1. CaSc2Se4 in P2/m, monoclinic, p-type carriers: r²SCAN with spin–orbit coupling (remark: The undoped crystal's own electrons and holes change the coefficient by 10 μV/K or more up to 10¹⁸ per cm³ at 900 K, and the second set's often at heavier doping and lower temperature too. Those values hang on the gap, and on giving electrons and holes the same relaxation time. r2SCAN usually makes a gap too narrow. HSE06 gives these bands a gap of 1.42 eV) maximum S²σ/τ at 300 K for abs(S) ≥ 100 μV/K 3.3 ×10¹⁰ W/(m K² s)
2. Cu2ZnSnSe3S in P1, triclinic: r²SCAN with spin–orbit coupling (remark: The undoped crystal's own electrons and holes change the coefficient by 10 μV/K or more up to 10¹⁸ per cm³ at 300 K, up to 10¹⁹ at 600 K and up to 10²⁰ at 900 K, and the second set's often at heavier doping and lower temperature too. Those values, of which some even have their sign reversed, hang on the gap, and on giving electrons and holes the same relaxation time. r2SCAN usually makes a gap too narrow. HSE06 gives these bands a gap of 0.86 eV) thermoelectric power of the undoped crystal at 300 K with density-of-states scattering -264 μV K⁻¹, thermoelectric power of the undoped crystal at 600 K with density-of-states scattering -121 μV K⁻¹, thermoelectric power of the undoped crystal at 900 K with density-of-states scattering -80 μV K⁻¹
3. YNi2Ge2 in I4/mmm: r2SCAN meta-GGA superconducting Tc (mu* = 0.10) 0.93 K, superconducting Tc (mu* = 0.16) 0.19 K
4. VFeRuAl in F-43m, cubic, n-type conduction: HSE06 with spin–orbit coupling 300 K Seebeck coefficient when doped to 1e+18 carriers per cubic centimeter -460 μV K⁻¹, 300 K Seebeck coefficient when doped to 1e+19 carriers per cubic centimeter -266 μV K⁻¹, 300 K Seebeck coefficient when doped to 1e+20 carriers per cubic centimeter -104 μV K⁻¹, 300 K Seebeck coefficient when doped to 1e+21 carriers per cubic centimeter -29 μV K⁻¹
5. Ba3Gd4O9 in R3, rhombohedral: r2SCAN meta-GGA (remark: without LO-TO splitting) highest phonon wavenumber at q = 0 (without LO–TO splitting) 644 cm-1
6. Y2Zn17 in R-3m, rhombohedral: r2SCAN meta-GGA electron–phonon coupling constant λ 0.29, proportion of the total e-ph coupling strength λ carried by the three lowest-lying branches 10 %, superconducting critical temperature T_c 0.00 K, superconducting critical temperature T_c (anisotropic calculation) 0.00 K, γ (with electron-phonon mass enhancement) 12 mJ/(K² mol of formula units), N_↑(E_F) + N_↓(E_F) 0.20 per eV per atom
7. strontium tungsten oxide in P4/nbm, tetragonal, n-type conduction: r²SCAN with spin–orbit coupling maximum power factor divided by relaxation time at 300 K 4.8 ×10¹⁰ W/(m K² s), maximum power factor divided by relaxation time at 600 K 13 ×10¹⁰ W/(m K² s), maximum power factor divided by relaxation time at 900 K 21 ×10¹⁰ W/(m K² s)
8. PdPtS2 in Pmna, orthorhombic: r2SCAN meta-GGA mean phonon frequency 242 cm-1, first-moment Debye temperature 465 K, max. phononic bandgap width 86 cm-1, energy of zero-point lattice vibrations 45.1 meV atom⁻¹, specific heat at constant volume at 298 K 0.238 J g⁻¹ K⁻¹
9. hafnium germanate in I4_1/amd, tetragonal, p-type carriers: HSE06 with spin–orbit coupling maximum power factor divided by relaxation time at 300 K 31 ×10¹⁰ W/(m K² s), maximum power factor divided by relaxation time at 600 K 54 ×10¹⁰ W/(m K² s), maximum power factor divided by relaxation time at 900 K 63 ×10¹⁰ W/(m K² s)
10. Ti3O3N2 in Cmcm, orthorhombic: r2SCAN meta-GGA m_h* (Fröhlich model) 0.97 m0, Frohlich mass (electron) 1.4 m0
11. lanthanum dimolybdate in P1, triclinic, n-type conduction: HSE06 with spin–orbit coupling (remark: The electrons are so heavy that they may hop rather than move in bands, which the calculation assumes) maximum power factor divided by relaxation time at 300 K 6.3 ×10¹⁰ W/(m K² s), maximum power factor divided by relaxation time at 600 K 6.7 ×10¹⁰ W/(m K² s), maximum power factor divided by relaxation time at 900 K 6.3 ×10¹⁰ W/(m K² s)
12. Ba4PtO6 in R-3c, rhombohedral, n-type conduction: r²SCAN with spin–orbit coupling maximum power factor divided by relaxation time at 300 K 22 ×10¹⁰ W/(m K² s), maximum power factor divided by relaxation time at 600 K 26 ×10¹⁰ W/(m K² s), maximum power factor divided by relaxation time at 900 K 26 ×10¹⁰ W/(m K² s)